We ran ωB97M-V//ωB97X-D3(BJ) on gaseous TiCl2(NH3) (name: amminedichlorotitanium) (remark: not checked against measurements) and found that its vertical ionization energy is 7.19 eV and its adiabatic ionization energy is 6.88 eV. We ran r2SCAN-D4//ωB97X-D3(BJ) on gaseous MnH(CO)2 (name: dicarbonylhydridomanganese) (remark: not checked against measurements; a ground state's spin is unsure) and found that its vertical ionization energy is 7.50 eV, its adiabatic ionization energy is 7.23 eV, its vertical electron affinity is 1.30 eV and its adiabatic electron affinity is 1.75 eV. We ran PBE0-D3(BJ)//ωB97X-D3(BJ) on gaseous WF5(NEt2) (name: (diethylamido)pentafluorotungsten) (remark: not checked against measurements) and found that its vertical ionization energy is 9.79 eV, its vertical electron affinity is 2.08 eV, its adiabatic electron affinity is 2.44 eV and its anion vertical detachment energy is 2.86 eV. We ran PBE0-D3(BJ)//ωB97X-D3(BJ) on gaseous SiH2(OSiMe3) (name: dihydrido(trimethylsiloxo)silicon) (remark: not checked against measurements) and found that its vertical ionization energy is 7.89 eV, its adiabatic ionization energy is 6.75 eV, its vertical electron affinity is 0.47 eV, its adiabatic electron affinity is 1.20 eV and its anion vertical detachment energy is 1.95 eV.